First-principles data

Ga3BP4 (space group Cm) was studied in PET-OMAD-S (machine-learned potential), where its V/N equals 18 Å³ per atom.
Hf2Zr2N3 (hafnium zirconium nitride) (space group I4/mmm) was studied in GGA-PBEsol, where its compression modulus equals 229 GPa.
Within GGA-PBEsol, Zn2PdPt3Si4 (space group C2) is found to have a compression modulus of 153 GPa.
VPdNi2Ge2 (space group P4mm) (at 10 GPa) was studied in r²SCAN, where its near-Fermi-level density of states (DOS, window half-width ≈ 0.2 eV) equals 0.806 states/eV per atom.
ZrRhPdCu (space group Pmmm) was studied in GGA-PBEsol, where its near-Fermi-level density of states (DOS, window half-width ≈ 0.2 eV) equals 0.206 states/eV per atom, its avg. Fermi velocity v_F equals 3.994 10⁵ m/s, its G_H equals 88.18 GPa, its Young's modulus E in the Hill approximation equals 229.7 GPa, its Voigt-Reuss-Hill Poisson ratio ν_VRH equals 0.303 and its speed of sound (longitudinal, polycrystalline) equals 5.515 km s⁻¹.
Within optB88-vdW, chalcopyrite Ga0.5Al0.5N is found to have a theoretical band gap of 3.1 eV.
Within evGW0@PBEsol, ordered In0.5AlGa0.5O3 (space group Cm) is found to have a theoretical band gap of 5.0 eV.
Within HISS, ordered Nb0.4Ta0.6 (space group C2/m) (remark: without LO-TO splitting) is found to have a highest phonon wavenumber at q = 0 (without LO–TO splitting) of 188 1/cm.
Within AM05, inverse perovskite Ti3InN is found to have a softest optical mode frequency at q = 0 (negative if unstable) of 171.7 1/cm.
Within DFT-LDA, MgY3Si2 (space group P4/mmm) is found to have a theoretical band gap of 0.0 eV.
BaMnWO6 (space group P312) (+1% uniaxial strain along [11-20]) was studied in GGA-PBEsol, where its net magnetization equals 0.3 Bohr magnetons per atom.
Si2SeS2 (space group Cc) was studied in LDA+SOC, where its theoretical minimum direct band gap equals 1.935 eV.
Within DFT-LDA, the Ag-Al compound Ag4Al (space group Immm) (remark: doubtful: it includes the strain energy of another functional's geometry) is found to have an enthalpy of formation of 0.0 eV per atom.
Within r²SCAN+SOC, SnPb2S2I2 (space group C2/m) is found to have an enthalpy of formation of -0.6 eV per atom.
Ga2At3 (space group I41/amd) (-1.5% biaxial strain in the (110) plane) was studied in PET-MAD-S 1.6 (machine-learned potential), where its softest optical mode frequency at q = 0 (negative if unstable) equals -37.36 1/cm.
Within rMS-RPBEl, Ga2NAs (space group P3m1) (-1% biaxial strain in the (0001) plane) is found to have a V/N of 17 Å³ per atom.